PBEsol predicts that the (10-10) surface plane of Rh2Ni [P-3m1] (t_film = 4.6 Å) has a specific surface energy of 2.7 J m⁻².